{"compound": "cubic RbCaH3", "space_group": "Pm-3m, #221", "system": "(001) plane strained biaxially by +0.8%", "method": "TPSS", "average electron effective mass [m_0]": 0.51}
{"compound": "tetragonal WCr2PtC", "space_group": "P4/mmm, #123", "method": "DFT-PBEsol", "cell volume per atom [Å^3/atom]": 12.1}
{"compound": "tetragonal Zr8Zn2GaPd", "space_group": "P422, #89", "method": "DFT-PBEsol", "calculated bandgap energy [eV]": 0.00}
{"compound": "tetragonal La5As4Bi", "space_group": "I4/mmm, #139", "system": "uniaxial [110] strain of -1%", "method": "DFT-r2SCAN", "DOS within ~0.2 eV of EF [states/eV per atom]": 0.057, "energy difference ΔE with respect to the unstrained lattice [meV/atom]": 1.445, "axial stress under uniaxial loading (tensile positive) [GPa]": -1.511}